DFT results

DFT-PBEsol gives the WSiC2(11-20) surface (R3m) (thickness t = 6.2 Å) an EA of 4.53 eV.

HSE06@PBE gives the silver aluminum chloride AgAlCl4 (P-1) a calculated electronic band gap of 4.53 eV.

TPSS predicts that the tungsten vanadium carbide WVC (P3m1) has a volume of 11.6 Å^3/atom.

HSE03 predicts that a sheet of Sc6Se3Te2S4 has a calculated electronic band gap of 1.84 eV.

PET-MAD-S 1.6+D3(BJ) (machine-learned potential) gives Si2CN4 (Aea2) an E_f of -0.83 eV atom⁻¹.

optB86b-vdW gives the titanium cobalt germanide Ti4Co7Ge6 (Im-3m) (remark: doubtful) an electronic DOS in a window of about ±0.4 eV centered on the Fermi energy of 0.645 states/eV per atom.

DFT-PBE predicts that the ordered Zr0.6Ti0.4N(100) surface (C2/m) (thickness t = 7.1 Å) has a mean nearest-neighbour (NN) spacing of 2.084 Å, a film thickness (nucleus to nucleus) of 6.298 Å and a minimum distance between any two atoms of 1.939 Å.

PBEsol0 gives a neutral Ge vacancy (site 1 of 2) in Ge3Si5 (Amm2) (under +4.5% of biaxial strain in the (001) plane, 32-atom cell) (remark: doubtful) a total magnetic moment per cell of 0.500 μ_B and a maximum local spin moment of 0.074 μ_B.

DFT-PBEsol gives ordered Cs0.5Na0.5F (R-3m) an E_f of -2.74 eV atom⁻¹.

DFT-PBE predicts that a neutral Hf vacancy defect in ordered Hf0.5Zr0.5O2 (Cmmm) (24-atom host supercell) has a maximum local spin moment of 0.629 μ_B.

HSEsol gives a sheet of ZnAlGaP2I2 (remark: doubtful: the step to a band edge, which was taken from another method's bands, may not hold here) a calculated electronic band gap of 2.66 eV.

DFT-PBE gives the (100) surface of Pb3Sn2SeTe4 (I4mm) (8.9 Å film) an EA of 4.06 eV.